Calculated properties

Q: What does rev-vdW-DF2//r²SCAN+rVV10 give for the reaction [C2H3O2]* + Mo(C6H6)2 → [C2H3O2]Mo(C6H6)* + C6H6 at a full inhibitor layer of acetic acid (bound by AcOH + OH* → C2H3O2* + H2O; 3.4 per nm²) on amorphous SiO2 with 4.1 OH per nm² (1.45 nm² cell) (remark: not checked against measurements; a structure isn't fully relaxed; from a constrained structure, not a true saddle; one patch of a glass that a learned potential made; the slab has a lower form)?
A: The transition-state energy relative to the separated reactants is 1.34 eV.

Task: estimate the a mean-field microkinetic model on r²SCAN+rVV10//rev-vdW-DF2 (worse than guessing on published processes) result for thermal ALD of RhSi on Si-terminated MnP-type RhSi(011) (axes b < a < c) from [RhCl(PF3)2]2, then SiH3N(CH3)2 (doses: 10 Pa for 2 s then 100 Pa for 10 s, with 5 s purges) (remark: this model missed its lab check; growth from the precursor alone may be false; some by-products' volatility is assumed; saturation is unsure, as dense layers rebuild the surface; self-limited growth, with solid C favoured).
Answer: net Rh deposition per ALD cycle at 300 °C 1.2 atoms/nm² and net Si deposition per ALD cycle at 300 °C 1.6 atoms/nm²

Task: estimate the PBEsol (partly with r²SCAN force constants) + T-matrix and Boltzmann transport result for P on B's site in BN (F-43m) (charge +1, 1 unpaired electron, no free-carrier scattering, 1e20 defects/cm³) (remark: the same calculation in r2SCAN missed its lab check on dopants that give free carriers; the defect's scattering is probably a little low; leaves out scattering by the defect's spin or reorientation).
Answer: mean inverse phonon lifetime at 3 THz from defect-induced force-constant changes alone 0.051 ns⁻¹, mean inverse phonon lifetime at 4 THz from defect-induced force-constant changes alone 0.17 ns⁻¹, mean inverse phonon lifetime at 6 THz from defect-induced force-constant changes alone 0.94 ns⁻¹, mean inverse phonon lifetime at 8 THz from defect-induced force-constant changes alone 3.4 ns⁻¹, mean inverse phonon lifetime at 12 THz from defect-induced force-constant changes alone 31 ns⁻¹ and mean inverse phonon lifetime at 16 THz from defect-induced force-constant changes alone 85 ns⁻¹

Q: What does ωB97M-V/SMD//B3LYP-D4 give for the first transition state in the aqueous cleavage of the Si-N bond of Si(OH)3-NH2 (a cluster model of silicon nitride) by acid hydrolysis with H3O⁺ (6 further explicit waters, etchant at 1 mol/L, associative path; at this point: Si-O forms)?
A: The Wiberg bond index of the Si–N bond to the leaving group is 0.54, the central Si atomic charge (IAO) is 1.92 e, the IAO charge on the leaving N is -0.78 e and the bond order (Wiberg) of the nascent Si–O bond is 0.09.